LDA predicts that the point defect Va_Ge[0] (next to 4 Ge) in PbGe₃ (lead germanide) [P4̄m2] (supercell of 32 atoms, under germanium-rich conditions) has a defect formation energy of 1.92 eV.
PET-OMat-S (machine-learned potential) predicts that the point defect Va_Nb[0] (5-fold site) in C1 N3 Nb3 Si1 Zr2 [Cm] (30-atom simulation cell, with respect to the elemental phases) has a defect formation energy of 1.33 eV.
rVV10 gives the point defect Va_S[0] (site 1 of 3) in ordered MoS₁.₅Se₀.₅ [Pmn2₁] (24-atom simulation cell, with respect to the elemental phases) (remark: doubtful: it includes the strain energy of another functional's geometry) a defect formation energy of 2.92 eV.
SevenNet-l3i5 (machine-learned potential) predicts that a neutral O vacancy (next to 2 Hf) in Pb2HfTiO6 [P4mm] (30-atom cell, from the pure elements) has a defect formation energy of 5.44 eV.
revPBE+D3(BJ) gives a neutral Li-on-Sb antisite in LiSbTe2 [R-3m] (under -1% of biaxial strain in the (0001) plane (on the ordered crystal's own axes), 28-atom cell, from the pure elements) (remark: doubtful: it includes the strain energy of another functional's geometry) a defect formation energy of -0.50 eV.
GGA-PBE predicts that a neutral Mo vacancy in a sheet of WMoS4 (36-atom cell, from the pure elements) has a defect formation energy of 6.84 eV.
PET-OMat-S (machine-learned potential) gives the point defect Va_Mo[0] in W₂MoN₃ (tungsten molybdenum nitride) [P6̄m2] (24-atom simulation cell, with respect to the elemental phases) a defect formation energy of -1.22 eV.
LDA predicts that the point defect Pᵢ[0] in In4 N3 P1 [P4̄3m] (32-atom simulation cell, with respect to the elemental phases) (remark: doubtful: it includes the strain energy of another functional's geometry) has a defect formation energy of 1.27 eV.
r²SCAN gives the point defect Ta_Hf[0] in HfTaC₂ (hafnium tantalum carbide) [R3̄m] (28-atom simulation cell, with respect to the elemental phases) a defect formation energy of 0.97 eV.
GGA-PBE gives the point defect S_As[0] in trechmannite (AgAsS₂) (24-atom simulation cell, with respect to the elemental phases) (remark: doubtful: it includes the strain energy of another functional's geometry) a defect formation energy of 1.41 eV.
TPSS predicts that the point defect Liᵢ[0] in Li₈PbO₆ (lithium lead oxide) [R3̄] (30-atom simulation cell, with respect to the elemental phases) (remark: doubtful: it includes the strain energy of another functional's geometry) has a defect formation energy of -0.06 eV.
GGA-PBEsol gives the point defect Va_O[0] in Cs1 I1 O3 [R3m] (35-atom simulation cell, with respect to the elemental phases) a defect formation energy of 1.85 eV.
r²SCAN+D3(BJ)-ATM gives the point defect Va_C[0] (site 5 of 6) in C6 Ge2 Si7 Sn1 [Pm] (32-atom simulation cell, with respect to the elemental phases) (remark: doubtful: it includes the strain energy of another functional's geometry) a defect formation energy of 2.17 eV.
GGA-PBEsol gives the point defect Fᵢ[0] in Ba₂HfZrO₆ (barium hafnium zirconium oxide) [P4/mmm] (30-atom simulation cell, with respect to the elemental phases) a defect formation energy of -0.19 eV.
PET-OMat-S (machine-learned potential) gives a neutral Sb-on-Hf antisite in SrHfNi2Sb2 [R3m] (24-atom cell, from the pure elements) a defect formation energy of 2.35 eV.
r²SCAN predicts that the point defect Geᵢ[0] in lonsdaleite Ge (48-atom simulation cell, with respect to the elemental phases) has a defect formation energy of 3.82 eV.